HSE06 predicts that substitutional N on the C site adjacent to substitutional N on the C site (N_C–N_C) in zinc-blende carborundum has a pairing energy (N_C[+] + N_C[+] -> (N_C-N_C)[2+], positive if bound) of -0.48 eV.
r2SCAN gives an interstitial F atom adjacent to substitutional C on the N site (F_i–C_N) in wurtzite gallium mononitride [P63mc, #186] (remark: C_N–F_i can rearrange into a lower defect; F_i can rearrange into a lower defect) a pairing energy (C_N[0] + F_i[0] -> (C_N-F_i)[0], positive if bound) of 1.74 eV and a pairing energy (C_N[-] + F_i[-] -> (C_N-F_i)[2-], positive if bound) of -0.33 eV.
HSE06 predicts that an interstitial H atom adjacent to substitutional P on the Si site (H_i–P_Si) in alpha-quartz silicon(IV) oxide [P3221, #154] (remark: P_Si–H_i(+2) is lower with its parts further apart) has a pairing energy (Fermi level at the valence band maximum, positive if bound) of -1.70 eV.
HSE06 gives Al on Zn's site next to Cl on Te's site in ZnTe [F-43m] (remark: the host may rearrange around Al_Zn–Cl_Te(0); Al_Zn–Cl_Te can rearrange into a lower defect; the host may rearrange around Cl_Te(-1)) a pairing energy (Al_Zn[+] + Cl_Te[-] -> (Al_Zn-Cl_Te)[0], positive if bound) of 0.66 eV.
PBE0 gives substitutional Sr on the Hf site adjacent to substitutional F on the O site (Sr_Hf–F_O) in HfZrO4 (hafnium zirconate) [Pc, #7] (alloy with ordered site occupancy) a pairing energy (F_O[+] + Sr_Hf[2-] -> (F_O-Sr_Hf)[-], positive if bound) of 0.78 eV and a pairing energy (F_O[-] + Sr_Hf[2-] -> (F_O-Sr_Hf)[3-], positive if bound) of 0.43 eV.
HSE06 gives substitutional Zr on the Al site adjacent to substitutional C on the Al site (Zr_Al–C_Al) in alpha-aluminum(III) oxide [R-3c, #167] (remark: C_Al–Zr_Al(-3) has rearranged away from the named sites; the host may rearrange around C_Al–Zr_Al(-3); the host may rearrange around C_Al(-3)) a pairing energy (C_Al[3-] + Zr_Al[0] -> (C_Al-Zr_Al)[3-], positive if bound) of 2.90 eV.
r2SCAN predicts that an interstitial F atom adjacent to As at a substitutional site (F_i–As_Si) in diamond cubic elemental silicon has a pairing energy (As_Si[+] + F_i[+] -> (As_Si-F_i)[2+], positive if bound) of -0.31 eV and a pairing energy (As_Si[+] + F_i[-] -> (As_Si-F_i)[0], positive if bound) of 0.76 eV.
HSE06 gives substitutional Li on the Al site adjacent to substitutional B on the Al site (Li_Al–B_Al) in wurtzite aluminium nitride (remark: the host may rearrange around B_Al–Li_Al(+1)) a pairing energy (B_Al[+] + Li_Al[0] -> (B_Al-Li_Al)[+], positive if bound) of 0.64 eV.
HSE06 gives an interstitial H atom adjacent to substitutional La on the Hf site (H_i–La_Hf) in monoclinic hafnium(IV) oxide a pairing energy (Fermi level in the middle of the gap, positive if bound) of 0.43 eV, a pairing energy (Fermi level at the conduction band minimum, positive if bound) of 0.17 eV and a pairing energy (neutral defects, positive if bound) of 5.13 eV.
r2SCAN predicts that substitutional Sr on the Zr site adjacent to substitutional Ga on the Zr site (Sr_Zr–Ga_Zr) in baddeleyite (zirconium(IV) oxide) (remark: the host may rearrange around Ga_Zr–Sr_Zr(-1); the host may rearrange around Sr_Zr(0)) has a pairing energy (Ga_Zr[-] + Sr_Zr[0] -> (Ga_Zr-Sr_Zr)[-], positive if bound) of 1.43 eV.
PBE0 gives substitutional S on the O site adjacent to substitutional Ge on the Ga site (S_O–Ge_Ga) in beta-gallium sesquioxide [C2/m, #12] (remark: Ge_Ga–S_O(+5) may not be converged; the host may rearrange around Ge_Ga–S_O(+5); S_O(+4) may not be converged; the host may rearrange around S_O(+4)) a pairing energy (Ge_Ga[+] + S_O[4+] -> (Ge_Ga-S_O)[5+], positive if bound) of -1.63 eV.
HSE06 gives substitutional S on the O site adjacent to substitutional Ag on the Zn site (S_O–Ag_Zn) in B4 zinc monoxide (remark: Ag_Zn–S_O(+5) can rearrange into a lower defect; Ag_Zn–S_O(+5) has rearranged away from the named sites; the host may rearrange around Ag_Zn–S_O(+5); Ag_Zn–S_O(+5) may not be converged; the host may rearrange around S_O(+2)) a pairing energy (Ag_Zn[+] + S_O[2+] + 2 h⁺ -> (Ag_Zn-S_O)[5+], positive if bound) of 3.82 eV.
HSE06 predicts that substitutional Se on the As site adjacent to substitutional B on the Ga site (Se_As–B_Ga) in zinc-blende gallium monoarsenide has a pairing energy (Fermi level at the valence band maximum, positive if bound) of -0.24 eV, a pairing energy (Fermi level in the middle of the gap, positive if bound) of -0.24 eV, a pairing energy (Fermi level at the conduction band minimum, positive if bound) of -0.24 eV and a pairing energy (neutral defects, positive if bound) of -0.24 eV.
HSE06 gives an interstitial F atom adjacent to substitutional Sn on the In site (F_i–Sn_In) in bixbyite diindium trioxide [Ia-3, #206] (remark: F_i can rearrange into a lower defect) a pairing energy (Fermi level in the middle of the gap, positive if bound) of 0.45 eV, a pairing energy (Fermi level at the conduction band minimum, positive if bound) of 0.45 eV and a pairing energy (neutral defects, positive if bound) of 2.06 eV.
HSE06 predicts that substitutional Zn on the Sn site adjacent to substitutional Al on the Sn site (Zn_Sn–Al_Sn) in tetragonal rutile tin(IV) oxide (remark: the host may rearrange around Al_Sn–Zn_Sn(0)) has a pairing energy (Al_Sn[0] + Zn_Sn[0] -> (Al_Sn-Zn_Sn)[0], positive if bound) of 1.25 eV.
r2SCAN gives an interstitial H atom adjacent to substitutional Nb on the Ti site (H_i–Nb_Ti) in anatase titanium(IV) oxide [I41/amd, #141] a pairing energy (Nb_Ti[+] + H_i[+] -> (Nb_Ti-H_i)[2+], positive if bound) of -0.14 eV.
PBE0 gives substitutional Y on the La site adjacent to substitutional N on the O site (Y_La–N_O) in hexagonal lanthanum sesquioxide [P-3m1, #164] (remark: the host may rearrange around N_O–Y_La(+2); the host may rearrange around N_O(+2)) a pairing energy (N_O[2+] + Y_La[0] -> (N_O-Y_La)[2+], positive if bound) of 0.40 eV.
PBE0 gives a La-site vacancy adjacent to substitutional Sr on the La site (V_La–Sr_La) in rhombohedral lanthanum aluminium oxide (remark: Sr_La–v_La(0) has rearranged away from the named sites; the host may rearrange around Sr_La–v_La(0)) a pairing energy (Sr_La[-] + V_La[+] -> (Sr_La-V_La)[0], positive if bound) of 1.01 eV.
HSE06 predicts that substitutional P on the Se site adjacent to substitutional N on the Se site (P_Se–N_Se) in 2H-tungsten(IV) selenide has a pairing energy (N_Se[0] + P_Se[0] -> (N_Se-P_Se)[0], positive if bound) of 0.22 eV and a pairing energy (N_Se[0] + P_Se[-] -> (N_Se-P_Se)[-], positive if bound) of -0.01 eV.
HSE06 predicts that an interstitial H atom adjacent to a S-site vacancy (H_i–V_S) in 2H-moly disulfide [P63/mmc, #194] has a pairing energy (V_S[0] + H_i[+] -> (V_S-H_i)[+], positive if bound) of 1.23 eV, a pairing energy (V_S[-] + H_i[+] -> (V_S-H_i)[0], positive if bound) of 1.88 eV and a pairing energy (V_S[-] + H_i[0] -> (V_S-H_i)[-], positive if bound) of 2.15 eV.
HSE06 predicts that Al on Ga's site next to Li on Zn's site in InGaZnO4 [P2/m] (an ordered alloy) has a pairing energy (Fermi level at the valence band maximum, positive if bound) of -0.04 eV, a pairing energy (Fermi level in the middle of the gap, positive if bound) of 0.03 eV, a pairing energy (Fermi level at the conduction band minimum, positive if bound) of 0.03 eV and a pairing energy (neutral defects, positive if bound) of -0.08 eV.
HSE06 gives a S-site vacancy adjacent to substitutional Na on the Zn site (V_S–Na_Zn) in zinc-blende ZnS [F-43m, #216] a pairing energy (Na_Zn[-] + V_S[2+] -> (Na_Zn-V_S)[+], positive if bound) of 1.41 eV and a pairing energy (Na_Zn[-] + V_S[0] -> (Na_Zn-V_S)[-], positive if bound) of 0.84 eV.
HSE06 gives B on Si's site next to Si on Hf's site in HfSiO4 [I41/amd] a pairing energy (Fermi level in the middle of the gap, positive if bound) of 1.10 eV, a pairing energy (Fermi level at the conduction band minimum, positive if bound) of -0.37 eV and a pairing energy (neutral defects, positive if bound) of 1.46 eV.
HSE06 predicts that substitutional Te on the As site adjacent to substitutional Sn on the In site (Te_As–Sn_In) in CuAu-type As2GaIn (alloy with ordered site occupancy) has a pairing energy (Sn_In[+] + Te_As[+] -> (Sn_In-Te_As)[2+], positive if bound) of -0.44 eV.